Simulation summary

crystal	space group	case	functional	cell spin magnetic moment [μ_B]	maximum local spin moment [μ_B]
La3CuSiS7	P63	Bi substituting for Si, 1 in 4	PBEsol	0.992	0.165
aluminum antimonide (AlSb)	No. 216	Al-site Nb (Nb_Al), 1-in-16 replacement	LDA	2	1.230
Cl4 Ge1 Mn1	No. 12	neutral Ge antisite on the Mn site (Ge_Mn), 36 atoms per supercell	rVV10	25	4.466
copper(I) tetracyanoborate (CuBC₄N₄)	No. 215	Cu-site vanadium, 1-in-4 replacement	BLYP+U	4	2.610